Computed values

YNiPtGa [P6<sub>3</sub>mc]
functional: DFT-r2SCAN
absorption of a small sphere in water (400 to 700 nm): 24 μm²/μm³
absorption of a small sphere in water (700 to 1350 nm): 5.7 μm²/μm³

Ta3Nb4Mo2 [C2/m]
functional: DFT-r2SCAN
absorption of a small sphere in water (400 to 700 nm): 12 μm²/μm³
absorption of a small sphere in water (700 to 1350 nm): 4.7 μm²/μm³

CePd2Al2 [P4/nmm]
functional: DFT-r2SCAN
absorption of a small sphere in water (400 to 700 nm): 31 μm²/μm³
absorption of a small sphere in water (700 to 1350 nm): 5.1 μm²/μm³

Y<sub>4</sub>Ru<sub>2</sub>Pt [R-3m]
functional: DFT-r2SCAN
absorption of a small sphere in water (400 to 700 nm): 19 μm²/μm³
absorption of a small sphere in water (700 to 1350 nm): 4.4 μm²/μm³

TmAgSn [P6<sub>3</sub>mc]
functional: DFT-r2SCAN
absorption of a small sphere in water (400 to 700 nm): 12 μm²/μm³
absorption of a small sphere in water (700 to 1350 nm): 2.7 μm²/μm³

LiYbS2 [R-3m]
functional: DFT-r2SCAN
absorption of a small sphere in water (400 to 700 nm): 3.2 μm²/μm³
absorption of a small sphere in water (700 to 1350 nm): 7.5 μm²/μm³

Mg<sub>2</sub>Ag<sub>2</sub>Ga [C2/m]
functional: DFT-r2SCAN
absorption of a small sphere in water (400 to 700 nm): 11 μm²/μm³
absorption of a small sphere in water (700 to 1350 nm): 3.4 μm²/μm³

Sc<sub>4</sub>Ru<sub>2</sub>CuAl [R-3m]
functional: DFT-r2SCAN
absorption of a small sphere in water (400 to 700 nm): 15 μm²/μm³
absorption of a small sphere in water (700 to 1350 nm): 8.3 μm²/μm³